Q: What does r2SCAN meta-GGA give for orthorhombic AlCa₆Si₂ [Immm, no. 71]?
A: The formation energy is -0.37 eV per atom.

Q: What does r2SCAN meta-GGA give for orthorhombic Al₁₀Ge₂O₁₉ [Cmc2₁, no. 36]?
A: The formation energy is -2.96 eV per atom.

Q: What does r2SCAN meta-GGA give for orthorhombic Ta₂FeCaN₄ [Cmcm, no. 63]?
A: The formation energy is -1.10 eV per atom.

Task: estimate the r2SCAN meta-GGA result for orthorhombic Al₄Pd₂YBa [Amm2, no. 38].
Answer: formation energy -0.64 eV per atom

Task: estimate the r2SCAN+U+rVV10 result for hexagonal Mo₂K₃Cl₉ [P6₃/m, no. 176].
Answer: formation energy -1.73 eV per atom

Q: What does r2SCAN meta-GGA give for orthorhombic Au₆Sr₂SiAs [Pmmn, no. 59]?
A: The formation energy is -0.55 eV per atom.

Q: What does r2SCAN meta-GGA give for LaSc2S3 [P-3m1]?
A: The formation energy is -2.19 eV per atom.

Q: What does r2SCAN meta-GGA give for cubic Ga₆PdY₂ [Fm-3m, no. 225]?
A: The formation energy is -0.66 eV per atom.